Computed values

[GGA-PBEsol] orthorhombic Zn8Ag2Ir (space group Immm, no. 71), point defect Au_Ag, 1 out of 8: density of states N(E) averaged over approximately E_F ± 0.4 eV = 0.265 states/eV per atom
[r²SCAN] tetragonal PdCo8 (space group I4/mmm, no. 139), point defect Ni_Co (next to 10 Co and 2 Pd), 1 out of 24: density of states N(E) averaged over approximately E_F ± 0.4 eV = 0.803 states/eV per atom, spin polarization around the Fermi energy = -69.98 %, cell spin magnetic moment = 43.85 μ_B, largest on-site spin moment = 1.927 μ_B
[OFR2] orthorhombic Pt6VTa (space group Pmm2, no. 25): density of states N(E) averaged over approximately E_F ± 0.4 eV = 0.714 states/eV per atom
[vdW-DF3-opt2] orthorhombic IrTa (space group Pmma, no. 51), point defect W_Ir (site 1 of 2), 16.7% W doping: density of states N(E) averaged over approximately E_F ± 0.4 eV = 0.737 states/eV per atom
[r²SCAN] rhombohedral ordered AlAs0.5Sb0.5 (space group R-3m, no. 166), neutral point defect v_Al, supercell size: 28 atoms: density of states N(E) averaged over approximately E_F ± 0.4 eV = 0.302 states/eV per atom
[GGA-PBEsol] trigonal GaNi3LaB (space group P-31m, no. 162), neutral point defect Ga_B, supercell size: 36 atoms: density of states N(E) averaged over approximately E_F ± 0.4 eV = 0.645 states/eV per atom
[r²SCAN+SOC] Hf12Al3Sn (space group P4/mmm), neutral Hf vacancy (site 1 of 5), 32-atom cell: density of states N(E) averaged over approximately E_F ± 0.4 eV = 0.810 states/eV per atom
[vdW-DF-C09] LaAg8Cu4 (space group C2/m), Pd substituting for Ag (14-fold site), 1 in 16: density of states N(E) averaged over approximately E_F ± 0.4 eV = 0.346 states/eV per atom
[vdW-DF2] monoclinic Al3Cu7Ca2 (space group P2/m, no. 10): density of states N(E) averaged over approximately E_F ± 0.4 eV = 0.437 states/eV per atom
[HSEsol] Ti5Ga11 (space group P4mm), Cd substituting for Ga (site 7 of 7), 4.55% Cd: density of states N(E) averaged over approximately E_F ± 0.4 eV = 0.273 states/eV per atom
[HSE] rhombohedral ordered HfAs0.5P0.5 (space group R3m, no. 160), point defect Sc_Hf (site 2 of 2), 1 out of 26: density of states N(E) averaged over approximately E_F ± 0.4 eV = 0.158 states/eV per atom
[GGA-PBEsol] hexagonal Zn4Mg6Sr (space group P-6m2, no. 187), point defect Al_Mg (12-fold site), 1 out of 18: density of states N(E) averaged over approximately E_F ± 0.4 eV = 0.363 states/eV per atom